Simulation summary

Compound  Space group  Theory  Result
HgPb2I3Cl  Cm  DFT-r2SCAN  mean distance from Cl to its 3 nearest neighbours 2.935 Å; mean distance from I to its 3 nearest neighbours 3.253 Å
Ca2O2BrCl  C2/m  r2SCAN+D3(BJ)  mean distance from Cl to its 3 nearest neighbours 2.714 Å; mean distance from Br to its 3 nearest neighbours 2.866 Å
Y4Ge2BrCl3  Cm  r2SCAN+D3(BJ)  mean distance from Cl to its 3 nearest neighbours 2.814 Å; mean distance from Br to its 3 nearest neighbours 2.947 Å